Simulation summary

Calculations on the reaction SiH2F2* → SiHF2* + H* on Ni/Si-terminated NiSi(010) (axes b < a < c) with r2SCAN+rVV10//rev-vdW-DF2 (remark: not checked against measurements) yield a reaction energy for separately adsorbed reactants and products of -0.58 eV.
With rev-vdW-DF2, we obtain for the dissociation step cyclo[C(CH3)(SiI3)CHCHCHCH]_ads → CpMe_ads + SiI3_ads on the PtSi(011) slab terminated by Si (bulk cell axes b < a < c) (remark: not checked against measurements; a pose with a barely broken bond is lower) a reaction energy for separately adsorbed reactants and products of -0.90 eV.
With rev-vdW-DF2, we obtain for *SiBr2N(CH3)2 → *SiBrN(CH3)2 + *Br on NbSi2(10-12) (Si-terminated) (remark: not checked against measurements) a reaction energy for separately adsorbed reactants and products of -0.55 eV.
With optB88-vdW//r2SCAN+rVV10, we obtain for the reaction MoO2Cl2 → MoO2Cl* + Cl* at a full inhibitor layer of butylphosphonic acid (bound by BuPO3H2 → PC4H10O3* + ½ H2; 5.7 per nm²), less one molecule per cell, on clean Ru(0001) (supercell area of 1.57 nm²) (remark: not checked against measurements; the reference layer relaxed to a lower form) a final-state energy with products adsorbed, relative to reactants at infinite separation of -1.81 eV.
With rev-vdW-DF2, we obtain for the elementary step *NiCl → *Ni + *Cl on the Si-terminated (111) surface of NiSi2 (remark: this method puts whole depositions too far uphill) a reaction energy for separately adsorbed reactants and products of -0.23 eV.
Calculations on the reaction HCl* + O* → OH* + Cl* on Mo(321) with optB88-vdW//rev-vdW-DF2 (remark: not checked against measurements) yield a reaction energy for separately adsorbed reactants and products of -2.03 eV.
With rev-vdW-DF2//r2SCAN+rVV10, we obtain for the reaction O-H* + Ru(EtCp)2 → O-Ru(EtCp)* + EtCpH (Ru(EtCp)2 = bis(ethylcyclopentadienyl)ruthenium) at a full inhibitor layer of HCOOH (bound by HCOOH + OH* → CHO2* + H2O; 4.1 per nm²), less one molecule per cell, on OH-terminated amorphous SiO2 (4.1 OH nm⁻²) (supercell area of 1.45 nm²) (remark: not checked against measurements; one patch of a glass that a learned potential made; the slab has a lower form) a final-state energy with products adsorbed, relative to reactants at infinite separation of 1.42 eV and a ΔE, separated reactants → separated products of 1.58 eV.
With RPBE//rev-vdW-DF2, we obtain for the dissociation of adsorbed CH3C(CH2)OH into adsorbed CH3C(CH)OH and H on Ir(211) (remark: not checked against measurements) a reaction energy for separately adsorbed reactants and products of -0.50 eV.
Calculations on the reaction Si-H* + SiH4 → Si-SiH3* + H2 on Si(110) at 1 ML H coverage (one H on every top-layer Si) (supercell area of 1.25 nm²) with rev-vdW-DF2//r2SCAN+rVV10 (remark: not checked against measurements) yield a final-state energy with products adsorbed, relative to reactants at infinite separation of -0.16 eV, a ΔE, separated reactants → separated products of -0.11 eV and a ΔE_des (gaseous product) of 0.05 eV.
Calculations on the reaction PH* → H* + P* on Mo/N-terminated β-Mo2N(001) with rev-vdW-DF2 (remark: not checked against measurements; the program warned about an electronic state) yield a reaction energy for separately adsorbed reactants and products of -0.55 eV.
With r2SCAN+rVV10, we obtain for the reaction O-H* + HfCp(NMe2)3 → O-Hf(NMe2)3* + CpH (HfCp(NMe2)3 = (cyclopentadienyl)tris(dimethylamido)hafnium) on β-phase Si3N4(0001) covered by 6.0 OH and 6.0 NH per nm² (supercell area of 1.50 nm²) (remark: not checked against measurements; the slab has a lower form) a ΔE, separated reactants → separated products of -0.67 eV.
With RPBE//rev-vdW-DF2, we obtain for *SiCl2I → *SiClI + *Cl on CoSi2(111) (Si-terminated) (remark: not checked against measurements) a reaction energy for separately adsorbed reactants and products of 0.02 eV.
With r2SCAN+rVV10, we obtain for the reaction H* + H* → H2(g) (recombinative desorption) at two neighbouring top atoms (N-H and N-H) on H-terminated AlN(000-1) (0.75 ML H coverage, 1.00 nm² surface cell) (remark: not checked against measurements) an overall reaction energy, products separated of 4.81 eV.
With RPBE//rev-vdW-DF2, we obtain for the surface reaction CH3CH_ads → CH2CH_ads + H_ads on NiAl(110), Al/Ni termination (remark: not checked against measurements) a reaction energy for separately adsorbed reactants and products of 0.11 eV.
Calculations on the reaction Ge2H6(g) → GeH3* + GeH3* (dissociative adsorption; GeH3 goes to the Si atom and GeH3 to the P atom) at the two atoms of one dimer (bare Si and bare P) on otherwise H-terminated Si(001)-(2×1) (surface supercell of 2.36 nm²) with HSE06-D3(BJ)//r2SCAN+rVV10 (remark: not checked against measurements; its electronic state is in doubt) yield a reaction energy relative to the separated reactants of -1.08 eV.
With rev-vdW-DF2, we obtain for CHCHC* → CCHC* + H* on Rh(111) already carrying 4.0 × 10¹⁴ CH3C/cm² (A = 1.01 nm²) (remark: not checked against measurements) a reaction energy for separately adsorbed reactants and products of 0.07 eV.
With RPBE//rev-vdW-DF2, we obtain for the surface step CH3CH(CH)NC(CH3)O* + O* → CH3CH(C)NC(CH3)O* + OH* on the (0001) face of cobalt (remark: not checked against measurements) a reaction energy for separately adsorbed reactants and products of 0.14 eV.
With RPBE//rev-vdW-DF2, we obtain for CHNH2* -> CNH2* + H* on γ-TiAl(110) with Al termination (remark: not checked against measurements) a reaction energy for separately adsorbed reactants and products of -0.58 eV.
With rev-vdW-DF2//r2SCAN+rVV10, we obtain for the reaction [C2H3O2]* + Ru(tmm)(CO)3 → [C2H3O2]Ru(tmm)(CO)2* + CO (Ru(tmm)(CO)3 = tricarbonyl(trimethylenemethane)ruthenium) at a full inhibitor layer of acetic acid (bound by AcOH + OH* → C2H3O2* + H2O; 5.7 per nm²), less one molecule per cell, on wurtzite-type CoO(0001) surface with a bridging OH coverage of 5.7 nm⁻² (model of the native oxide of Co) (supercell area of 1.40 nm²) (remark: not checked against measurements; this method nearly closes the oxide's gap) a final-state energy with products adsorbed, relative to reactants at infinite separation of 0.83 eV and a ΔE, separated reactants → separated products of 1.76 eV.
Calculations on the reaction Ta(N(CH3)2)5(NH2)* → Ta(N(CH3)2)5* + NH2* on N-terminated ε-TaN(10-11) with optB88-vdW//rev-vdW-DF2 (remark: this method puts whole depositions too far uphill) yield a reaction energy for separately adsorbed reactants and products of -1.37 eV.
Calculations on the etch step *WOCl + *Cl → WOCl2(g) (the W is an adatom, and takes Cl from the terrace) on W(110) with 0.9 Cl per nm² on its terrace (1.13 nm² cell) with r2SCAN+rVV10 (remark: not checked against measurements) yield a ΔE to the adsorbed final state, prior to desorption of 1.09 eV and an energy change to the adsorbed product in its lowest-energy binding mode found of 0.92 eV.
With rev-vdW-DF2//r2SCAN+rVV10, we obtain for the reaction O-H* + MoOCl4 → O-MoOCl3* + HCl on NH2/OH/NH-terminated amorphous Si2N2O (1.7, 3.4 and 3.4 groups/nm², respectively) (supercell area of 1.18 nm²) (remark: not checked against measurements; its edge-sharing tetrahedra may be unusually reactive; one patch of a glass that a learned potential made; the slab has a lower form) a ΔE, separated reactants → separated products of -0.41 eV.
Calculations on the reaction Al(CH3CH(CH2)CH3)2(N(CH3)2)* → Al(CH3CH(CH2)CH3)2* + N(CH3)2* on Al-terminated Al3Ti(110) with rev-vdW-DF2 (remark: this method puts whole depositions too far uphill) yield a reaction energy for separately adsorbed reactants and products of -0.04 eV.
Calculations on the reaction O-H* + MoCl5 → O-MoCl4* + HCl at a full inhibitor layer of phenol (bound by phenol + OH* → C6H5O* + H2O; 3.6 per nm²) on OH-terminated amorphous Al2O3 (7.2 OH nm⁻²) (supercell area of 1.11 nm²) with rev-vdW-DF2//r2SCAN+rVV10 (remark: not checked against measurements; one patch of a glass that a learned potential made; the slab has a lower form) yield a final-state energy with products adsorbed, relative to reactants at infinite separation of 1.51 eV and a ΔE, separated reactants → separated products of 0.00 eV.